Simulation summary

YMnGe, thin (001)-oriented layer, about 14 Å thick (on the ordered crystal's own axes), with La for the outermost Y by LDA -> net magnetic moment μ 0.67 μB per atom
Cr2TeO6, thin (001)-oriented layer, about 9 Å thick by r²SCAN -> net magnetic moment μ 0.44 μB per atom
BaSr2RhO5 (Immm, #71), (010) slab, 11.9 Å film by HSE06 -> net magnetic moment μ 0.11 μB per atom
CoNiCu3Al5 (P4mm, #99), (110) slab, 8.2 Å film by HSEsol -> net magnetic moment μ 0.09 μB per atom
RbCrSe2 (P-3m1, #164), (11-20) slab, 7.6 Å film by PBEsol -> net magnetic moment μ 0.75 μB per atom
YHf4Co5 (P4/mmm, #123) by PBEsol -> net magnetic moment μ 0.00 μB per atom
MnFeAl (P4/nmm) by r²SCAN -> net magnetic moment μ 1.93 μB per atom
Sr2MnReSi2 (P-4m2, #115) by HISS -> net magnetic moment μ 0.62 μB per atom
NbVCo2 (P4/mmm, #123), (110) slab, 5.9 Å film by PBEsol (remark: doubtful) -> net magnetic moment μ 0.00 μB per atom
La2Cr2CSi2 (I4/mmm, #139), (100) slab, 6.0 Å film by HSE06 -> net magnetic moment μ 0.98 μB per atom
ZrTa2MoS8 (Pmm2) by r²SCAN+rVV10 -> net magnetic moment μ 0.08 μB per atom
SrLaCo2O5 (P4/mmm, #123) by HSE03 -> net magnetic moment μ 0.76 μB per atom
Rh3Co5 (I-4m2) by r²SCAN -> net magnetic moment μ 1.63 μB per atom
Sr2NiO3Cl (P4/nmm, #129), (100) slab, 7.6 Å film by HSE06 -> net magnetic moment μ 0.14 μB per atom
ScMnGe (P4/nmm, #129) by optB86b-vdW -> net magnetic moment μ 0.71 μB per atom
Ta5VCo10 (Immm, #71) by PBEsol -> net magnetic moment μ 0.08 μB per atom